Calculated properties

We ran r²SCAN+rVV10 on Ca3Ag3Mg4F17 [Pmc21] and found that its ΔHf is -3.38 eV per atom.
We ran HSE on Bi7CuIn4Ta3ReO28 [P1] and found that its ΔHf is -1.70 eV per atom.